DFT results

silver aluminum sulfide (P4̄m2) | r2SCAN+SOC | E_f: -0.9 eV/atom
NaInSe₂ (P6̄m2) | hybrid DFT (HSE06) (remark: doubtful: it includes the strain energy of another functional's geometry) | E_f: -0.5 eV/atom
La₃Y₃Li₃Mg₂Al (Imm2) | DFT (PBEsol) | incompressibility: 37 GPa
ZrGaGe₂ (I4/mmm) | DFT (PBEsol) | E_f: -0.4 eV/atom
Ta₃W₆NbMo₂ (Immm) | WC (remark: doubtful: it includes the strain energy of another functional's geometry) | E_f: -0.1 eV/atom
ZrZn₂Si (P4/mmm) | PET-OMat-S (machine-learned potential) | GH: 56.07 GPa | E_VRH: 141.3 GPa | elastic stiffness coefficient c11: 178.8 GPa | elastic stiffness coefficient c12: 80.24 GPa | elastic stiffness coefficient c13: 62.55 GPa | elastic stiffness coefficient c33: 130.4 GPa
IrInS (Pmn21) | DFT (PBEsol) | polycrystalline transverse sound velocity: 2.614 km s⁻¹ | elastic Debye temperature θD: 330.4 K
zinc blende ZnSe (F4̄3m), +3% uniaxial strain along [111] | DSH | calculated bandgap energy: 2.6 eV [measured: unstrained ZnSe (F-43m): band gap 2.58 eV (298 K, direct)]